First-principles data

Task: estimate the r2SCAN on HSE06 geometries result for W on Zr's site in monoclinic ZrO2 (P21/c) (charge 0, spin 1, about C1 symmetry, nucleus: Zr with 7 O at 2.05 to 2.28 Å, 3.44 Å from the atom with the most spin) (remark: hardly checked against measurements for such a metal; the isotropic part is numerically unsure by about 3 MHz; the isotropic part lacks core polarization; in a test radical the isotropic part was over 25% off the all-electron value).
Answer: a<sub>iso</sub>(⁹¹Zr) -3.97 MHz

Task: estimate the LAK on r2SCAN geometries result for an O atom (bonded to 4 Ga; 3.27 Å from the defect) at an O vacancy (charge 0; the missing O was bonded to 3 Ga; nearest metals Ga at 1.6 Å, Ga at 1.7 Å, Ga at 2.3 Å, Ga at 3.2 Å and Ga at 3.3 Å) in Ga-Zn-O in the amorphous phase (Ga:Zn at. ratio 5:1) (remark: such values missed their lab check; a learned potential made the glass; includes a lasting rearrangement of the glass).
Answer: nuclear quadrupole coupling constant C_Q of ¹⁷O -2.44 MHz

Task: estimate the HSE06 result for Cr<sub>Sn</sub> in rutile SnO<sub>2</sub> (Q = 0, S = 1, pseudo-D2h symmetry).
Answer: integrated spin density summed over all Cr sites 2.05 electrons, integrated spin density summed over all O sites -0.08 electrons and integrated spin density summed over all Sn sites 0.03 electrons

Task: estimate the r2SCAN+rVV10 result for the reaction H2S(g) → SH* + H* (dissociative adsorption; SH goes to the Al atom and H to the Sb atom) at two bonded surface atoms (bare Al and bare Sb) on clean (110) surface of AlSb (1.61 nm² surface cell).
Answer: ZPE contribution to the surface reaction barrier E<sub>a</sub>, referenced to the adsorbed reactant -0.11 eV, change in the transition-state energy on including ZPE, versus separated reactants -0.04 eV, ZPE correction to the adsorption energy of the unreacted adsorbed state 0.07 eV and zero-point energy correction to the reaction energy from the separated reactants to the product 0.01 eV